## a-Si3N4 (F: 4.3 nm⁻², NH: 4.3 nm⁻²), reaction Ru(tmm)(CO)3 → RuC7H6O3* (in which the surface's Si-N bond parts; Ru(tmm)(CO)3 = tricarbonyl(trimethylenemethane)ruthenium), in-plane cell area 1.16 nm²
HSE06-D3(BJ)//r2SCAN+rVV10 results
remark: r2SCAN+rVV10 missed its lab check on barriers; its edge-sharing tetrahedra may be unusually reactive; one patch of a glass that a learned potential made; the slab has a lower form
activation barrier (from the adsorbed state): 2.05 eV
transition-state energy (relative to the separated reactants): 1.28 eV

## Cl atom loss from gaseous LuOCl to form LuO
CCSD(T)//ωB97X-D3(BJ) results
remark: not checked against measurements
bond dissociation energy at 0 K: 4.40 eV